Simulation summary

cyclo-CCCHCHCHCH adsorbed on Mo(321); RPBE//rev-vdW-DF2 (remark: the same calculation in rev-vdW-DF2 missed its lab check); formation energy (against CH4(g) and H2(g)): 6.81 eV
InGaZnO4 in P2/m, Re on Ga's site, Ga and Zn ordered in rows, charge +3, spin 1/2, about Cs symmetry, nucleus: O with 1 Re at 1.81 Å and 2 Zn at 2.11 to 2.12 Å, 1.81 Å from the atom with the most spin; PBEsol on HSE06 geometries; isotropic ¹⁷O hyperfine coupling a: -4.05 MHz; axial ¹⁷O hyperfine coupling b (A∥ = a + 2b): -19.9 MHz; quadrupole coupling eQVzz/h of ¹⁷O: 5.62 MHz; net spin on the atom (in its Voronoi cell): 0.120 electrons
SiO2 (silica) in P3121, (10-11) facet, α-quartz structure, 16.7 Å slab, relaxed in the 1×1 cell, a corrugated cut whose sides interlock by 0.76 Å, with O outermost on both sides, for the outermost O atom; r²SCAN (remark: the slab may have begun to change phase, so it may depend on the thickness; the indices depend on the axes' setting, which may be turned 180° about c from the usual one); outward displacement from the bulk site: -1.06 Å; lateral displacement from the bulk site: 1.46 Å; Bader charge: -1.60 e; shortest O-Si distance: 1.672 Å
Si(111) with one Br bonded to every outermost Si atom, etch step (*Si)3SiBr + Br(g) → (*Si)2SiBr2 + *Si• (Br• breaking the Si-Si back bond), 1.15 nm² cell; r²SCAN+rVV10 (remark: this method missed its lab check on barriers; a higher saddle may lie on the way; a lower path may exist; its electronic state is in doubt; semilocal DFT tends to lower or remove radicals' barriers; the saddle covers only part of the step; without the halogen atom's spin-orbit coupling); transition-state energy (relative to the separated reactants): 2.21 eV
isolated slab with 6 metal-atom layers built from bulk ferroelectric Pca21 HfO2 in the (001) orientation, polar axis c, with 4 H2O taken up on each face and 1 × (H⁺ taken off on the positive face and H⁺ added on the negative face) per 26 Å² cell; r²SCAN+rVV10 (remark: not checked against measurements; some molecules are loosely bound and turn easily; sensitive to the arrangement of H); vacuum level at the polarization's positive face minus that at its negative face: -0.06 eV
bare (0001)-oriented ruthenium surface, C atom (bonded to H, 2 C and Ru; one of 4 alike) of intact adsorbed tricarbonyl(1,3-cyclohexadiene)ruthenium, coverage 0.99 per nm²; r²SCAN+rVV10 (remark: at best metastable, as a reacted form is lower); bond length C-H: 1.09 Å; shortest bond length C-C: 1.42 Å; longest bond length C-C: 1.51 Å; bond length C-Ru: 2.25 Å; height above the adsorbate-free surface's top heavy atom: 4.1 Å
the gas-phase dissociative ionization e⁻ + TaCl2(NH2) → TaCl2 + NH2⁺ + 2 e⁻; PBE0-D3(BJ)//ωB97X-D3(BJ) (remark: not checked against measurements; a ground state's spin is unsure); thermochemical threshold energy at 0 K: 15.42 eV